DFT results

Q: What does DFT (PBEsol) give for the Cd_Bi defect in mullite-type Bi2Fe4O9 (1 in every 4 substituted) (remark: not the ground state; doubtful)?
A: The substitutional energy is 0.79 eV.

In the lab, CdS (phase not stated) shows an ionisation energy of 7.26 eV (photothreshold).
Q: What does r2SCAN meta-GGA give for the (11-20) surface of CdS (space group R3m) (8.2 Å film)?
A: The VBM depth below vacuum is 6.36 eV.

Q: What does HISS give for the (010) surface of Y6Au5Sn (space group Cmmm) (22.8 Å film) (remark: doubtful: it includes the strain energy of another functional's geometry)?
A: The surface energy σ is 1.06 J/m2.

As measured, Ga2S3 (Cc) has a band gap of 3.2 eV.
Task: estimate the HSEsol result for Ga2S3 (space group Cm).
Answer: calculated energy band gap 2.50 eV

Task: estimate the HSEsol result for the (100) surface of ordered Ga0.2Al0.8N (space group I-4) (slab thickness = 7.0 Å).
Answer: electron affinity (EA) 4.91 eV

Q: What does r2SCAN+D3(BJ) give for Ba6MgPbO2 (space group Fm-3m)?
A: The mean density of states in a window of roughly ±0.4 eV centred on E_F is 0.662 states/eV per atom.

Q: What does PET-OMat-S (machine-learned potential) give for CoCu4 (space group R-3m)?
A: The bulk modulus B is 151 GPa.

Task: estimate the HSE06 hybrid DFT result for Ba2RuN2 (space group I4/mmm).
Answer: calculated largest gap near E_F 0.297 eV and calculated energy separation between the highest filled and lowest empty states 0.297 eV

Task: estimate the r2SCAN meta-GGA result for a slab cut parallel to the (110) plane of TaNiGa (≈12-Å-thick layer).
Answer: work function φ 4.39 eV

Q: What does r2SCAN+rVV10 give for the Au_Zn defect in Fe3ZnC (space group Pm-3m) (1 in every 8 substituted)?
A: The mean density of states in a window of roughly ±0.4 eV centred on E_F is 0.772 states/eV per atom, the spin polarisation near the Fermi level is -55.59 % and the maximum site-projected spin moment is 2.493 μ_B.

Task: estimate the r2SCAN meta-GGA result for Ta3NbW4 (space group I4mm).
Answer: atomic volume 16.9 Å^3/atom

Task: estimate the DFT (PBEsol) result for the (11-20) surface of AgCu3Al3 (space group R3m) (slab thickness = 6.9 Å).
Answer: mean density of states in a window of roughly ±0.2 eV centred on E_F 0.387 states/eV per atom

Q: What does PBEsol+DMFT give for Heusler TiCo2Al (space group Fm-3m)?
A: The largest paramagnetic-state d-shell local moment at long times is 0.354 μ_B and the largest equal-time local magnetic moment of any d shell is 1.582 μ_B.

Task: estimate the HSE06 hybrid DFT result for the (010) surface of IrPTe (space group Pmn21) (slab thickness = 14.7 Å).
Answer: calculated energy band gap 0.00 eV

Q: What does vdW-DF2 give for the Ir_Pt defect (site 1 of 7) in Pt11Al5 (space group P2/m) (1 in every 22 substituted) (remark: doubtful: it includes the strain energy of another functional's geometry)?
A: The substitutional energy is 0.57 eV.

Q: What does vdW-DF-C09 give for the (311) surface of CaTl3 (space group Pm-3m) (8.6 Å film)?
A: The work function φ is 3.06 eV.

Task: estimate the MN15-L result for the Cr_Mn defect in NaMnO4 (space group P21/c) (1 in every 4 substituted).
Answer: M_tot per cell 1 μ_B and maximum site-projected spin moment 0.690 μ_B

Q: What does HSE06 hybrid DFT give for the (001) surface of PbSnSe2 (space group P4/nmm) (slab thickness = 12.1 Å)?
A: The VBM depth below vacuum is 4.01 eV.

Task: estimate the r2SCAN+rVV10 result for the Rh_Si defect in Heusler-type Mn3Si (25% Rh doping) (remark: doubtful: the cells may be in different spin or electronic states, so their differences needn't come from the stated change).
Answer: mean density of states in a window of roughly ±0.4 eV centred on E_F 0.516 states/eV per atom, spin polarisation near the Fermi level -21.36 %, M_tot per cell 37.87 μ_B and maximum site-projected spin moment 3.603 μ_B

Task: estimate the HSE06 hybrid DFT result for LuCuO3 (space group Pnma).
Answer: calculated largest gap near E_F 1.707 eV and calculated energy separation between the highest filled and lowest empty states 1.707 eV

Task: estimate the DFT (PBEsol) result for CrRu5 (space group P-62m).
Answer: atomic volume 13.0 Å^3/atom

Task: estimate the r2SCAN meta-GGA result for the Mg_In defect in InFeB2O6 (space group R-3) (1 in every 7 substituted) (remark: not the ground state).
Answer: M_tot per cell 34 μ_B and maximum site-projected spin moment 4.106 μ_B

Q: What does v2-sregTM give for Ti2WTa2C5 (space group R3m)?
A: The mean density of states in a window of roughly ±0.4 eV centred on E_F is 0.307 states/eV per atom.

Q: What does r2SCAN+D3(BJ)-ATM give for the (101) surface of PdAuIn4 (space group P4/mmm) (slab thickness = 3.7 Å) (remark: doubtful)?
A: The mean density of states in a window of roughly ±0.2 eV centred on E_F is 0.491 states/eV per atom.

Q: What does HSEsol+SOC give for the (10-10) surface of Ti6Bi2P (space group P-62m) (slab thickness = 6.3 Å)?
A: The work function φ is 3.90 eV.

Q: What does r2SCAN meta-GGA give for the V_N (q = 0) defect in cubic inverse perovskite Ba3SnN (40-atom supercell, referenced to the pure elements)?
A: The formation energy E_f is -1.15 eV.

Task: estimate the r2SCAN+SOC result for the (110) surface of MgTiAu4 (space group P4/mmm) (slab thickness = 9.6 Å) (remark: doubtful: it includes the strain energy of another functional's geometry).
Answer: surface energy σ 1.12 J/m2

Task: estimate the HSE12 result for HfTi5In6 (space group Immm).
Answer: mean density of states in a window of roughly ±0.4 eV centred on E_F 0.449 states/eV per atom

Q: What does HSEsol give for ScAlTa2O8 (space group P2/m)?
A: The calculated largest gap near E_F is 3.894 eV and the calculated energy separation between the highest filled and lowest empty states is 3.894 eV.

Q: What does GAM give for ZnGa2SnN4 (space group Pmm2)?
A: The bulk modulus B is 128 GPa.

Task: estimate the r2SCAN meta-GGA result for the (010) surface of Sc6GeTe5 (space group C2/m) (slab thickness = 6.1 Å).
Answer: average nearest-neighbour interatomic distance 2.750 Å, film thickness (nucleus to nucleus) 4.357 Å and shortest interatomic distance d_min 2.571 Å

Task: estimate the DFT-LDA result for Ti4C3Sb (space group P63/mmc).
Answer: mean density of states in a window of roughly ±0.4 eV centred on E_F 0.429 states/eV per atom